HfB2 in P6/mmm, AlB2-type structure, in shear on (0001) along [1-100], other stresses relaxed
functional: r2SCAN
distance between the Hf-B neighbours that the load stretches most (at 17.5% shear strain): 2.785 Å
distance between the Hf-B neighbours that the load stretches most (at 21% shear strain): 2.848 Å